Simulation summary

According to DFT-r2SCAN, Bi₃O₅ in P1̄ has an energy separation between the two highest valence bands of 0.43 eV. At the r2SCAN+U level, quadruple perovskite ErCu₃Fe₄O₁₂ (remark: 4f levels left out) shows a computed smallest direct band-gap energy E_g,dir of 0.94 eV. At the DFT-r2SCAN level, SrLa₂MgRh in P4/mmm shows an electronic density of states at the Fermi level N(E_F) of 0.58 per eV per atom. According to r2SCAN+rVV10 shifted to the HSE06 gap, cesium tetrabromopalladate (Cs₂PdBr₄) in P4/mmm has a long-wavelength limit of the optical refractive index n_∞ of 1.77, an ε_∞ of 3.13, a RI at 589 nm of 1.82, a static electronic birefringence of 0.203, a birefringence at a wavelength of 589 nm of 0.252 and an Abbe no. of 17. According to DFT-r2SCAN, Ti₆IrSn in Amm2 has a principal component of the electric field gradient at the tin site of -3.68 ×10²¹ V/m² and an asymmetry parameter η of the Sn EFG tensor of 0.36. According to DFT-HSE06, Cu6PaO8Cl in Fm-3m has a computed bandgap of 3.10 eV. According to r2SCAN+rVV10 shifted to the HSE06 gap, CsRb₃W₂S₈ in P3̄m1 has a refractive index at 589 nm (E ⊥ c) of 2.25 and a n (E ∥ c, λ = 589 nm) of 2.22. At the r2SCAN+U+rVV10 level, TlSrTiBr₆ in Cc shows an energy above the convex hull of 36 meV per atom, a ρ of 4.96 g cm⁻³ and a SOC-corrected formation energy of -1.605 eV per atom. At the DFT-r2SCAN level, Ti₆As₂O in C2/m shows a mean atomic volume of 14.6 Å3/atom. According to r2SCAN+rVV10, Cs2HgI4 in P21/m has a bulk modulus B_0 of 11 GPa. At the DFT-r2SCAN level, triiron aluminide (Fe₃Al) in P6₃/mmc shows a plasma frequency of 4.71 eV, a square root of the mean-square Fermi velocity of 4.91 ×10⁵ m/s, a ρ·λ of 13.9 ×10⁻¹⁶ Ω m², a lowest Drude plasma frequency of 3.86 eV, a maximum Drude plasma frequency of 6.07 eV and a ρλ along the most favorable axis of 9.55 ×10⁻¹⁶ Ω m². According to DFT-r2SCAN, Pd15Cu4Au in P4/mmm has an enthalpy of formation of -0.06 eV per atom.